Simulation summary

Crystal, Space group, Functional, Remark, Result
BaIrIn2, Cmcm, r2SCAN meta-GGA, -, density of states within about 0.2 eV of the Fermi level 0.479 states/eV per atom
Cu2ZnSnSTe3, Cm, DFT (PBEsol), -, formation energy -0.2 eV per atom
KCuF6, R-3, DFT (PBEsol), -, bulk modulus 16 GPa
ordered Sc0.5Ga0.5N, R-3m, SevenNet-0 (machine-learned potential), -, formation energy -1.0 eV per atom
GaAl6P4As3, R3m, DFT (PBEsol), -, calculated smallest direct gap 1.529 eV
YAu4Ga, Cmmm, HSE06 hybrid DFT, -, density of states within about 0.2 eV of the Fermi level 0.322 states/eV per atom
KCs3I4, Cmmm, HSE06 hybrid DFT, -, calculated smallest direct gap 4.790 eV
AsI2, P-1, rev-vdW-DF2, doubtful, lattice constant a 4.427 Å